Simulation summary

HF2⁻-induced splitting of Si(OSiH3)2(OH)-OH (SiO2 model cluster) at its Si–O bond under aqueous conditions (associative pathway, 3 additional explicit waters, etchant concentration 1 mol/L) was studied in ωB97M-V/C-PCM//B3LYP-D4 (remark: this method missed its lab check), where its Gibbs energy of the reactant complex relative to the separated reactants (25 °C) equals 11.9 kJ/mol, its Gibbs energy of the first transition state relative to the separated reactants (Si-F forms, 25 °C) equals 52.9 kJ/mol, its Gibbs energy of the first intermediate relative to the separated reactants (adduct, 25 °C) equals 30.8 kJ/mol, its Gibbs energy of the second transition state relative to the separated reactants (2 H transfers, 25 °C) equals 43.0 kJ/mol, its Gibbs energy of the second intermediate relative to the separated reactants (adduct, 25 °C) equals 33.7 kJ/mol and its Gibbs energy of the product complex relative to the separated reactants (25 °C) equals 17.7 kJ/mol.
Si(OEt)4 adsorbed on β-Si3N4(0001) with 6.0 NH2 and 6.0 NH per nm² (associative (non-dissociative) adsorption at 0.67 nm⁻²) was studied in r2SCAN+rVV10, where its net Bader charge on the adsorbate equals -0.02 e and its vacuum level shift on adsorption equals -0.10 eV.
An O atom (neighbours Ga at 1.87 Å (which has 5 O), In at 2.18 Å (5 O), In at 2.25 Å (6 O), In at 2.30 Å (5 O)) in non-crystalline In–Ga–Zn oxide with [In]:[Ga]:[Zn] = 3:1:1 (non-defective cell, melt-quench realization 3) was studied in HSE06 ΔSCF on r2SCAN geometries (remark: not checked against measurements; a learned potential made the glass), where its core-level O 1s binding-energy shift (relative to its element's mean in the defect-free film) equals 0.38 eV.
TaCl5-adsorbed hydroxylated α-Al2O3 (0001) surface, 15.3 bridging OH groups/nm² (associative (non-dissociative) adsorption at 0.73 nm⁻²) was studied in r2SCAN+rVV10 (remark: a bond of the surface opens), where its net Bader charge on the adsorbate equals -0.18 e and its vacuum level shift on adsorption equals 1.55 eV.
Within harmonic transition-state theory on RPBE//rev-vdW-DF2, the step in which adsorbed MoO2(CH3)Cl and adsorbed H react to give adsorbed MoO2Cl and adsorbed CH4 on Mo(111) is found to have a log10 of the forward rate constant in s⁻¹ (200 °C, per site at unit coverages) of 5.7, a log10 of the forward rate constant in s⁻¹ (300 °C, per site at unit coverages) of 7.1, a log10 of the forward rate constant in s⁻¹ (400 °C, per site at unit coverages) of 8.1 and a log10 of the backward rate constant in s⁻¹ (300 °C, per site at unit coverages) of 3.0.
A Br atom occupying an O lattice site in bixbyite indium oxide (Ia-3) was studied in r²SCAN, where its distance from the Br atom to its nearest neighbour, In (charge +1) equals 2.46 Å and its displacement of the Br atom from the lattice site (charge +1) equals 0.38 Å.
Within rev-vdW-DF2, atomic F adsorbed on bare Ni(100) (coverage 1.04 per nm²) (remark: the same calculation in r2SCAN+rVV10 missed its lab check) is found to have an adsorption energy (negative if bound) of -4.19 eV and an adsorption energy (against half a free F2 molecule) of -3.01 eV.
Within HSE06 on r2SCAN geometries, the (111) ISF in boron nitride (BN) (F-43m) (3% tensile strain normal to the plane, including the work done against the constant normal stress, periodic repeat of 49 Å) (remark: not checked against measurements; a shift away from the gap comes only from the repetition) is found to have a calculated band gap narrowing of -0.002 eV, a valence band edge relative to the perfect crystal's of 0.034 eV and a conduction band edge relative to the perfect crystal's of 0.036 eV.
the gas-phase dissociative electron attachment e⁻ + RuCpH(CO)2 → RuCp(CO)2 + H⁻ was studied in ωB97M-V//ωB97X-D3(BJ) (remark: not checked against measurements), where its thermochemical threshold energy at 0 K equals 2.41 eV.
Within RPBE ΔSCF on r2SCAN+rVV10 geometries, a C atom (bonded to 2 F and C, and to Ru of the surface) of intact adsorbed hexafluorobutadiene on 0.25 ML O(hcp)/Ru(0001)-(2×2) (θ = 0.99 nm⁻²) (remark: its lab check passed, but had no case like this; at best metastable, as a reacted form is lower; a bond of the surface opens) is found to have a core-level C 1s binding energy (from the Fermi level, calibrated to one measured line) of 287.29 eV.
Within PBE0-D3(BJ), gaseous W(NEt2)6 is found to have a shortest W-N distance (centre to ligand) of 2.031 Å, a longest W-N distance (centre to ligand) of 2.047 Å, an intrinsic atomic orbital charge on the central W of 1.62 e and a Bader charge on the central W of 2.73 e.
V_Al in aluminum antimonide (AlSb) (F-43m) (in the q = -3 charge state) was studied in r²SCAN (remark: a lower structure may have been missed; this charge state may not be the stable one), where its distance from the vacant site to Sb (the 4 nearest Sb) equals 2.38 Å.